DFT results

RPBE ΔSCF on r2SCAN+rVV10 geometries gives a Ta atom (bonded to 5 F, and to O of the surface) of intact adsorbed TaF5 on p(2×2)-O/Ir(111) (0.25 ML, fcc hollow) (coverage = 0.98/nm2) (remark: its lab check passed, but had no case like this; its calibration, in a metal, may not carry over; a bond of the surface opens; less sure for a transition metal in a compound) a Ta 4f7/2 binding energy (referenced to the Fermi level, calibrated to one measured line) of 25.31 eV.
r2SCAN+rVV10 gives rock-salt MgO with 2 Ge for Mg and 2 Mg vacancies in 16 formula units (lowest arrangement found, stress-free, space group P4mm, pseudocubic axes a ≤ b ≤ c) (remark: not checked against measurements; functionals disagree on whether it's polar; includes local shifts around the defects) a site-averaged Mg polar displacement δ_a of 0.004 Å, an average polar displacement of Mg along b of 0.000 Å and an average c-axis polar displacement of magnesium atoms of 0.000 Å.
r2SCAN + harmonic transition-state theory gives Cl hopping between interstitial positions in niobium metal (Im-3m, No. 229) (at 1 bar Cl2, assuming a dilute solution and no compound formation) (remark: not checked against measurements) a base-10 logarithm of the permeability in atoms per meter per second at 100 °C of -6.0, a base-10 logarithm of the permeability in atoms per meter per second at 400 °C of 4.5 and a base-10 logarithm of the permeability in atoms per meter per second at 800 °C of 9.4.
PBEsol on HSE06 geometries predicts that Si on Hf's site next to Sr on Hf's site in HfZrO4 (Pc) (polar orthorhombic phase, Hf and Zr in alternate (001) planes, charge -1, spin 1/2, about C1 symmetry, nucleus: Sr with 8 O at 2.35 to 2.93 Å, part of the defect, 4.54 Å from the atom with the most spin) (remark: this charge is never the stable one; the sign means little, as η is near 1) has an electric quadrupole coupling constant of strontium-87 of -65.1 MHz.
r2SCAN ΔSCF on r2SCAN+rVV10 geometries predicts that an N atom (in C9H24HfN3; bonded to 2 C and Hf; accepting an H bond from O; one of 3 alike) of the adsorbed product of the step O-H* + Hf(NEtMe)4 → O-Hf(NEtMe)3* + HNEtMe on hydroxylated hexagonal La2O3(0001) (10.0 OH/nm²) (coverage = 0.83/nm2) (remark: its lab check passed, but had no case like this; one of several forms of this termination; the surface is metastable, as it has a lower form; the product may have lower forms; a little less sure, as it converged slowly) has a N 1s binding energy (referenced to the vacuum level of the adsorbate-free surface, calibrated to one measured line) of 401.24 eV.
PBEsol ΔSCF on r2SCAN+rVV10 geometries predicts that a surface Au atom (bonded to 9 Au, and to Mo of the adsorbate; level with the adsorbate-free surface's top heavy atom; Au-Au 2.78 to 2.98 Å, Au-adsorbate Mo 2.64 Å) beside the adsorbed product of the step MoCl5 → MoCl4* + Cl* on clean Au(111) (coverage = 0.86/nm2) (remark: its lab check passed, but had no case like this; the real surface's full reconstruction is left out; the product may have lower forms) has an Au 4f7/2 binding energy (referenced to the Fermi level, calibrated to one measured line) of 84.01 eV and a ΔBE(Au 4f7/2) vs. the substrate peak of 0.07 eV.
r2SCAN molecular dynamics gives the recoil ejection of F from the surface of monolayer of MoS2, then modified (S replaced by F: 1.4 per nm²) (kick along the outward normal to the F atom, which has 3 F-Mo bonds to the surface and lies 0.27 Å below the highest atom, 1.40 nm² cell at 0 K, one trajectory after a recoil of 5.063 eV) (remark: the fragment may still share charge with the slab where its flight was stopped) an outward z-displacement of F at time 7.73 fs of 0.54 Å, an outward z-displacement of F at time 16.59 fs of 1.07 Å, an outward z-displacement of F at time 25.3 fs of 1.51 Å, an outward z-displacement of F at time 37.49 fs of 2.04 Å, an outward z-displacement of F at time 51.49 fs of 2.56 Å and an outward z-displacement of F at time 64.27 fs of 3.00 Å.
r2SCAN gives the Al–B complex (Al_Si–B_Si) in sinoite (disilicon dinitride oxide) (charge-state-specific ground-state geometry) (remark: its two charges lie on unlike sites or axes; not checked against measurements) a charge-state transition level (0/1-) referenced to the VBM of 0.47 eV, a pressure dependence of the (0/-1) level above E_V, d(E_T − E_V)/dP of 13 meV/GPa and a pressure coefficient of the energy separation from the (0/-1) level up to the CBM of 53 meV/GPa.
r2SCAN + Landauer transport predicts that the (30-31)[1-210] STGB in hcp Ti (remark: this method missed its lab check) has a spin-up specific resistance of 5.55 fΩ m² and a spin-down specific resistance of 7.35 fΩ m².
r2SCAN predicts that cubic SrTiO3 (Pm-3m) with a 6.25% Mo fraction on the Ti sublattice (1.0×10²¹ cm⁻³) (periodic array of neutral dopants, at the undoped r2SCAN lattice, site symmetry m-3m, no spin-orbit coupling) (remark: not checked against measurements; another form is close in energy, and other methods may prefer it; its carriers are neither clearly free nor bound) has a ΔE_VBM (doped minus undoped, host cores aligned) of -0.057 eV, an unfolded spectral weight of the valence band maximum of 99 %, a Mo character at the top of the valence band of 0.0 % and a valence band edge spin splitting (minority minus majority) of -0.002 eV.
r2SCAN predicts that La-doped antipolar o-Hf0.5Zr0.5O2 (Pbca), La on 6.25% of cation sites, 1.56% compensating and 3.12% uncompensated V_O as fractions of O sites (zero stress, one Hf15Zr15La2O61 special quasirandom structure (SQS)) (remark: not checked against measurements) has a relative energy with respect to the ferroelectric Pca2_1 phase of -5.5 meV per formula unit.
r2SCAN predicts that interstitial H in amorphous In-Si oxide (In:Si = 5:1) (remark: a learned potential made the glass; not checked against measurements; some of its traps are shallow in r2SCAN, and may ionise in a larger cell) has a standard deviation over sites of the energy difference ΔE (hydroxyl adjacent to two trapped electrons minus hydride) at charge -1 of 0.40 eV.